According to DFT (r2SCAN), the 12 O atoms (those within 4 Å of the defect) at an O vacancy (charge +2; the missing O was bonded to 1 In, 1 Ga and 1 Zn; nearest metals Ga at 2.1 Å, In at 2.5 Å, Zn at 2.5 Å, In at 3.3 Å and Ga at 3.4 Å) in low-density amorphous InGaZnO4 (4.75 g/cm³) (remark: not checked against measurements; a learned potential made the glass; without the cell's charged background, about 0.2 eV higher per unit of positive charge) has an average initial-state O 1s BE shift vs. the same atoms in the defect-free cell of 0.33 eV.
According to DFT (r2SCAN), the 16 O atoms (those within 4 Å of the defect) at an O vacancy holding two H (charge 0; as two H on metals; the missing O was bonded to 4 In; nearest metals In at 2.2 Å, In at 2.2 Å, In at 2.2 Å, In at 2.3 Å and In at 3.7 Å) in amorphous In-Ga-Zn oxide (In:Ga:Zn = 4:1:1) (remark: not checked against measurements; a learned potential made the glass; includes a lasting rearrangement of the glass) has an average initial-state O 1s BE shift vs. the same atoms in the defect-free cell of -0.07 eV.